Simulation summary

Formula & Space group & System & Functional & Remark & Result \\
\hline
reaction AlH(CH3)2* → AlH(CH3)* + CH3* on Al/Ni-terminated NiAl(110) precovered with 3.0 Me-amd per nm² & - & 1.64 nm² cell, Me-amd: N,N'-dimethylacetamidinate & harmonic transition-state theory on RPBE//rev-vdW-DF2 & the barrier may be too high, as the path starts above the reactants' lowest state; the layer rearranges into a higher form than its reference, and a lower one may exist; the reactant is unbound in this method, so this means little & log10 of the forward rate constant in s⁻¹ (200 °C) 7.7; log10 of the forward rate constant in s⁻¹ (300 °C) 8.5; log10 of the forward rate constant in s⁻¹ (400 °C) 9.0 \\
gaseous Mg(NH2)(NEtMe) & - & name: amido(ethylmethylamido)magnesium & G0W0@ωB97X-D3(BJ)//ωB97X-D3(BJ) & not checked against measurements & binding energy of occupied level 2 (counted from the highest, with levels of like energy grouped) 8.8 eV; binding energy of occupied level 3 (counted from the highest, with levels of like energy grouped) 10.7 eV; binding energy of occupied level 4 (counted from the highest, with levels of like energy grouped) 12.3 eV; binding energy of occupied level 5 (counted from the highest, with levels of like energy grouped) 12.6 eV; binding energy of occupied level 6 (counted from the highest, with levels of like energy grouped) 13.5 eV; binding energy of occupied level 7 (counted from the highest, with levels of like energy grouped) 14.2 eV \\
five-coordinate site of ScF3(100) & - & reaction Sc(NH2)2* + F* + NH3(g) → Sc(NH2)3* + HF(g) at a top Sc atom (originally bonded to 5 F), 1.62 nm² cell & RPBE//r²SCAN+rVV10 & not checked against measurements; a state may be metastable; includes a rearrangement of the surface & reaction energy of the ligand's uptake 1.72 eV \\
otherwise clean InP(110) & - & reaction CH3* → CH2* + H* (decomposition of an adsorbed fragment; the group's H moves to a surface P atom that is three or more bonds from its site, and its C atom bonds to a surface In atom that is two bonds from its site) at two bonded surface atoms (In-CH3 and P-H), 1.47 nm² cell & ωB97M-V//r²SCAN+rVV10 & r2SCAN+rVV10 missed its lab check on barriers & activation barrier 3.31 eV; reverse barrier 1.19 eV \\
reaction 5/3 Al(CH3CH(CH2)CH3)3(g) + Co(tmeda)Cl2(g) → CoAl(s) + 2/3 AlCl3(g) + tmeda(g) + 5 CH3C(CH2)CH3(g) + 5/2 H2(g) & - & tmeda: tetramethylethylenediamine & RPBE//rev-vdW-DF2 & this method missed its lab check, putting depositions too far uphill & electronic reaction energy -0.26 eV; reaction free energy with each gas at 1 bar (200 °C) -5.56 eV; reaction free energy with each gas at 1 bar (300 °C) -6.49 eV; reaction free energy with each gas at 1 bar (400 °C) -7.43 eV \\
ordered Mg0.125Zn0.875Se & F-43m & molybdenum at an interstitial site, an ordered alloy & DD-RSH-CAM & a lower state may be missing; a further charge may be stable; this method missed its lab check & highest stable charge 3 e; lowest stable charge 0.00 e \\
zinc-blende ZnSe & F-43m & In on Zn's site, charge +1, no free-carrier scattering, 1e20 defects/cm³ & HSE06 (partly with r²SCAN force constants) + T-matrix and Boltzmann transport & the same calculation in r2SCAN missed its lab check on dopants that give free carriers & mean phonon-defect scattering rate from the mass change alone (0.5 THz) 0.012 ns⁻¹; mean phonon-defect scattering rate from the mass change alone (1 THz) 0.32 ns⁻¹; mean phonon-defect scattering rate from the mass change alone (1.5 THz) 5.8 ns⁻¹; mean phonon-defect scattering rate from the mass change alone (2 THz) 19 ns⁻¹; mean phonon-defect scattering rate from the mass change alone (3 THz) 11 ns⁻¹ \\
Ni_5 on fully CH3-terminated Si(111) (one CH3 on each top Si atom) & - & lowest form found, unreacted with the surface & rev-vdW-DF2 & the same calculation in r2SCAN+rVV10 missed its lab check; an atom lies within the surface; the lowest form lies wholly beneath the top layer; a larger cell may hold a lower, longer shape; the program warned about an electronic state & binding energy per atom against free atoms (positive if bound) 4.36 eV \\
amorphous InGaZnO4 surface with 6.9 OH groups per nm² & - & band of the bend of OH bonded to Ga (mixed with the bend of OH bonded to two Zn; the higher in wavenumber of 2 such; one mode per cell) at the reacting site before the step O-H* + O-AlMe2* → (O)2AlMe* + CH4 (earlier: AlMe3 monomer binds at O-H and loses Me as CH4), 1.2 nm² cell & rev-vdW-DF2 & such values missed their lab check in r2SCAN+rVV10; one small patch, and a learned potential made the glass & harmonic wavenumber 956 cm-1 \\
Au & Fm-3m & Y migration by the vacancy mechanism, on Au's site, paired with a vacancy of Au & optB86b-vdW on r²SCAN geometries & not checked against measurements & migration barrier (in all three dimensions) 0.63 eV; top of the highest hop in which the guest moves (above the lowest guest-vacancy pair) 0.63 eV; solute-vacancy binding energy (positive if they attract) 0.02 eV \\
cubic BAs & - & migration of the gold interstitial, path: the lowest for long-range travel, charge +1 & PBEsol & not checked against measurements & lowest principal value of the saddle's elastic dipole less the ground state's orientation average (positive if it expands the crystal) -8.3 eV; middle principal value of the saddle's elastic dipole less the ground state's orientation average (positive if it expands the crystal) 8.0 eV; highest principal value of the saddle's elastic dipole less the ground state's orientation average (positive if it expands the crystal) 11.7 eV \\
gas-phase protolytic ligand exchange between Ga(CH3)3 and (CH3)3CNH2 forming Ga((CH3)3CNH)(CH3)2 and CH4 & - & - & r²SCAN-D4//ωB97X-D3(BJ) & the same calculation in ωB97M-V missed its lab check on activation energies & activation enthalpy at 298 K (from separated reactants, singlet path) 41.7 kJ/mol \\
reaction Ti(CH3)2Cp2* → Ti(CH3)Cp2* + CH3* on Si-terminated C54-TiSi2(111) precovered with 7.7 CH3 per nm² & - & 1.82 nm² cell & harmonic transition-state theory on RPBE//rev-vdW-DF2 & the surface itself rearranges; may be too fast, as any rise to the separated fragments isn't counted & log10 of the reaction probability per collision from the gas (300 °C, if the layer doesn't block it) -24.1 \\
low quartz (SiO2) & - & complex of lithium at an interstitial site and carbon replacing oxygen, net spin 0 μB at charge +3 and 1 μB at charge +2 & DD-r²SCAN & the same atoms are lower as another defect; one charge is never the lowest (negative U); the pair isn't bound at some charges; an unsure charge correction; such values missed their lab check & emission width at 0 K (electron capture at charge +3) 0.82 eV; emission width at 0 K (hole capture at charge +2) 0.81 eV \\
O2* → 2 O* on O-precovered Ir(211) (9.1 O/nm²) & - & 1.09 nm² cell & rev-vdW-DF2 & not checked against measurements; the layer rearranges into a higher form than its reference, and a lower one may exist; the layer has a lower arrangement that the search missed; the search may have missed a lower arrangement of the layer & reaction energy (each species adsorbed separately) -1.28 eV \\
HfZrO4 & P-1 & Li on Hf's site, an ordered alloy & r2SCAN & this charge state isn't settled & Bader charge of the Li atom (defect charge +1) 0.90 e; Bader charge of the Li atom (defect charge -1) 0.91 e; Bader charge of the Li atom (defect charge -3) 0.92 e \\
the reaction ZrBr4* + AlH2* → AlH2Br* + ZrBr3* on Al-terminated D023-ZrAl3(110) & - & - & optB88-vdW//rev-vdW-DF2 & the same calculation in rev-vdW-DF2 missed its lab check & activation barrier from the separately adsorbed reactants 0.41 eV \\
amorphous In-Ga-Zn oxide (In:Ga:Zn = 2:2:1) & - & hydroxyl's O at interstitial H (charge +1) & HSE06 ΔSCF on r²SCAN geometries & a learned potential made the glass; without the cell's charged background, about 0.2 eV higher per unit of positive charge; some sites include a lasting rearrangement of the glass & core-level O 1s binding-energy shift (relative to its element's mean in the defect-free film, mean over the 4 sites where it's bonded to 3 In) 1.09 eV \\
As dangling bond (back-bonded to two Ga and one In) near the Al2O3/In0.5Ga0.5As(110) interface & - & 1.0 Å into the In0.5Ga0.5As from interface 1, the upper (110) face of In0.5Ga0.5As against Al2O3, total charge 0, reaction: As• + NH3 → As-NH2 + H & r²SCAN+rVV10 + transition-state theory with a kT/h prefactor & one path at one site in one model; the released atom ends up bonded, not free; an end point may not be fully relaxed; more than one step, with one saddle converged; not checked against measurements & log10 of the zero-point-corrected reverse rate per second (at 125 °C) 4.0; log10 of the zero-point-corrected reverse rate per second (at 400 °C) 7.8 \\
Nb diffusion in bulk Mo & - & - & RPBE & the same calculation in r2SCAN missed its lab check & activation energy including any defect formation 3.99 eV \\
gaseous MoOBr & - & name: bromooxomolybdenum & binary-encounter-Bethe (BEB) theory on G0W0 levels//ωB97X-D3(BJ) & not checked against measurements & total electron-impact ionization cross section at 10 eV 0.151 Å²; total electron-impact ionization cross section at 12 eV 0.757 Å²; total electron-impact ionization cross section at 15 eV 2.44 Å²; total electron-impact ionization cross section at 20 eV 5.05 Å²; total electron-impact ionization cross section at 30 eV 8.18 Å²; total electron-impact ionization cross section at 50 eV 10.5 Å² \\
aminated monoclinic HfO2(001), with 3.8 bridging NH2 and 3.8 bridging OH per nm² & - & Cl atom (bonded to B, and to Hf of the surface; accepting an H bond from N) of intact adsorbed BCl3, coverage 0.95 per nm² & PBEsol ΔSCF on r²SCAN+rVV10 geometries & not checked against measurements; the surface is metastable, as it has a lower form & core-level Cl 2p3/2 binding-energy shift (relative to Cl bonded to B in gaseous BCl3) -3.24 eV \\
NH3 adsorbed on the (10-11) facet of Ni2Al3 with Al as the terminating layer & - & - & rev-vdW-DF2 & this method missed its lab check & adsorption energy (negative if bound) -1.12 eV \\
Zr diffusion along the Σ13 (320)[001] symmetric tilt grain boundary in fcc Cu & - & - & PBEsol & the same calculation in r2SCAN missed its lab check; may depend on the cell's width & migration barrier of the Zr interstitial or interstitialcy (along [2-30]) 2.28 eV \\